DFT results

scalar-relativistic PBE0 predicts that a pair of neutral Rh atoms in vacuum (lowest-energy state found, with respect to the isolated atoms) (remark: not checked against measurements) has an interaction energy at a separation of 0.35 Å of 8099.8 eV, an interaction energy at a separation of 0.4 Å of 5550.5 eV, an interaction energy at a separation of 0.45 Å of 3942.6 eV, an interaction energy at a separation of 0.5 Å of 2898.5 eV, an interaction energy at a separation of 0.6 Å of 1652.4 eV and an interaction energy at a separation of 0.7 Å of 958.1 eV.

r2SCAN predicts that Ga at the Σ5 (310)[001] symmetric tilt grain boundary in fcc Cu (substituting for Cu 2.1 Å from the boundary plane, one solute atom per 0.81 nm²) (remark: this method missed its lab check) has an E$_{seg}$ relative to a substitutional site in bulk Cu (negative if bound) of -0.06 eV.

ωB97M-V without VV10//ωB97X-D3(BJ) predicts that gaseous Os(OH) (name: hydroxoosmium) has a μ$_{tot}$ of 1.66 D.

r2SCAN on HSE06 geometries predicts that a Ge dopant on a Si site (Ge$_\text{Si}$) in quartz (SiO$_{2}$) (space group P3$_{2}$21) (charge -1, spin 1/2, about C1 symmetry, nucleus: O with 2 Si at 1.60 to 1.63 Å, 3.29 Å from the atom with the most spin) (remark: a lower, rearranged state exists) has an oxygen-17 quadrupole coupling constant (QCC) of -5.44 MHz and a net spin within the atom's Voronoi cell of 0.024 electrons.

HSE06 gives a Ru dopant on an In site (Ru$_\text{In}$) in ordered In$_{0.125}$Al$_{0.875}$N (space group Cm) (chemically ordered alloy) (remark: less sure for a partly filled d or f shell; the host's gap may be too narrow) a (2+/1+) double donor level above the valence band of 0.83 eV, a (2+/1+) double donor level below the conduction band of 3.72 eV, a (1+/0) donor level above the valence band of 2.84 eV, a (1+/0) donor level below the conduction band of 1.71 eV, a (0/1-) acceptor level above the valence band of 3.36 eV and a (0/1-) acceptor level below the conduction band of 1.19 eV.

LAK on r2SCAN geometries gives an O atom (bonded to 2 In and 2 Zn at 1.91 to 2.15 Å) in InGaZnO$_{4}$ (amorphous, low density, 4.75 g/cm³) (pristine, quenched model 1) (remark: such values missed their lab check; a learned potential made the glass) a ¹⁷O quadrupole coupling C_Q (eQV_zz/h) of 1.04 MHz.

r2SCAN predicts that InP (space group F-43m) (shear plane (111), shear direction [-1-12], remaining stresses zero) (remark: not checked against measurements; in r2SCAN an instability sets in before the peak) has an engineering shear strain γ$_{m}$ corresponding to the stress maximum of 35 %.

RPBE predicts that Cu on Ti's site in rock-salt TiN (space group Fm-3m) (remark: not checked against measurements) has a defect relaxation volume of 0.8 Å^3, a biaxial strain coefficient of the formation energy, (001) plane, tensile strain positive of -19 meV/% and a dE_f/dε (uniaxial stress ∥ [100], tensile ε > 0) of -8 meV/%.